DFT results

[DFT-PBEsol] intermetallic MoAu7 (space group P-6m2): bulk elastic modulus = 185 GPa
[r2SCAN+D3(BJ)] ordered BiSbS1.5Te1.5 (space group P2/m): theoretical electronic band gap = 0.21 eV
[r2SCAN+D3(BJ)] C12H16HgN2S8 (space group C2/m): theoretical electronic band gap = 1.48 eV
[DFT-r2SCAN] intermetallic Sc3HfCd4 (space group P4/mmm), on the lattice of Sc3HfZn4: bulk elastic modulus = 159 GPa